Calculated properties

transition-state theory on optB88-vdW//r2SCAN+rVV10 gives the reaction O-H* + HfCl4 → O-HfCl3* + HCl at a full inhibitor layer of octylphosphonic acid (bound by OctPO3H2 + OH* → PC8H17O3* + H* + H2O; 5.0 per nm²) on amorphous HfO₂ surface bearing 6.7 OH groups per nm² (surface cell area 1.19 nm², p = 10 Pa) (remark: not checked against measurements; a surface atom is drawn up, over an unknown barrier; from a constrained structure, not a true saddle; one patch of a glass that a learned potential made; the reference layer relaxed to a lower form; with estimated vibrations) a log k (base 10, k in s⁻¹) for the surface reaction from the adsorbed state at 250 °C of -41.4.
transition-state theory on optB88-vdW//r2SCAN+rVV10 gives the reaction Co(CO)3(NO) → O* + C3CoNO3* at a full inhibitor layer of aniline (bound by aniline → C6H6N* + ½ H2; 4.5 per nm²), less one molecule per cell, on bare TiN(100) (1.78 nm² cell, gas at 10 Pa) (remark: not checked against measurements; from a constrained structure, not a true saddle; the top may be a constrained point on the way into the layer; with estimated vibrations) a kB T² d ln k/dT for the reaction from the adsorbed state at 250 °C of 0.04 eV, a log k (base 10, k in s⁻¹) for the surface reaction from the adsorbed state at 250 °C of 10.6, a log10 of the reverse rate constant in s⁻¹ at 250 °C of 2.1 and a log10 of the fraction of impinging molecules that react at 250 °C of -3.6.